With DFT (r2SCAN), we obtain for rhombohedral Zr2GaN (space group No. 160) a DOS near E_F (about ±0.2 eV) of 0.386 states/eV per atom and a mean carrier speed at the Fermi energy of 4.645 10⁵ m/s.